DFT results

triclinic Ge4Se3S (P-1, triclinic), germanium-site indium, an ordered alloy, on the 2i site with 1 S + 2 Se neighbours at a mean 2.53 Å, in the growth that favours it most, with chemical potentials relative to the elements of -1.13 eV for In and 0 eV for Ge
functional: r2SCAN+rVV10 with HSE06 band edges
remark: not checked against measurements
defect formation energy at the valence band maximum (q = 0): 0.91 eV
defect formation energy at the valence band maximum (q = -1): 1.40 eV
energy of defect formation with the Fermi level at the gap centre: 0.68 eV

tetragonal PbTiO3 (P4mm), interstitial Mo, in the growth that favours it most, with chemical potentials relative to the elements of -1.07 eV for Mo
functional: r2SCAN with HSE06 band edges
remark: a lower state may be missing; not checked against measurements
defect formation energy at the valence band maximum (q = +1): 2.60 eV
defect formation energy at the valence band maximum (q = 0): 4.81 eV

InAl3As4 (P-43m), Bi on Al's site, an ordered alloy, in the growth that favours it most, with chemical potentials relative to the elements of 0 eV for Bi and -1.2 eV for Al
functional: r2SCAN with HSE06 band edges
remark: not checked against measurements
defect formation energy at the valence band maximum (q = +2): 0.10 eV
defect formation energy at the valence band maximum (q = +1): 0.47 eV
defect formation energy at the valence band maximum (q = 0): 1.39 eV
defect formation energy at the valence band maximum (q = -1): 3.64 eV
defect formation energy at the valence band maximum (q = -2): 6.06 eV
energy of defect formation with the Fermi level at the gap centre: 1.39 eV

1T-hafnium(IV) sulfide (P-3m1, trigonal), hafnium-site rhenium, with chemical potentials relative to the elements of 0 eV for Re and 0 eV for Hf
functional: r2SCAN+rVV10 with HSE06 band edges
remark: not checked against measurements
defect formation energy at the valence band maximum (q = +2): 4.61 eV
defect formation energy at the valence band maximum (q = +1): 4.69 eV
defect formation energy at the valence band maximum (q = 0): 4.87 eV
defect formation energy at the valence band maximum (q = -1): 6.36 eV
defect formation energy at the valence band maximum (q = -2): 8.03 eV
energy of defect formation with the Fermi level at the gap centre: 4.87 eV